First-principles data

A slab model of the (110) surface of CoCr (~9 Å thick ({100} of the parent cubic lattice), outermost Cr replaced by Nb) was studied in PBEsol, where its magnetic moment equals 0.07 Bohr magnetons per atom.

Fe2Pd3Pt3 (Fmm2) was studied in PBE, where its magnetic moment equals 0.99 Bohr magnetons per atom.

The (101) surface of fct iron platinum (d_slab = 10.9 Å) was studied in PBE, where its magnetic moment equals 1.65 Bohr magnetons per atom.

Within PBE, the (100) surface of Cu2Sb-type MnAlGe (P4/nmm) (9.6 Å film) is found to have a magnetic moment of 0.75 Bohr magnetons per atom.

The (010) surface of iron diantimonide (Pnnm) (d_slab = 13.0 Å) was studied in PBE, where its magnetic moment equals 0.43 Bohr magnetons per atom.

The (11-20) surface of AlO3Ti (R3c) (d_slab = 9.8 Å) was studied in LDA, where its magnetic moment equals 0.20 Bohr magnetons per atom.

Ni5Pd2 (C2/m) was studied in PBEsol, where its magnetic moment equals 0.57 Bohr magnetons per atom.

The (010) surface of Mn3S2Se (Immm) (d_slab = 7.3 Å) was studied in LDA, where its magnetic moment equals 1.67 Bohr magnetons per atom.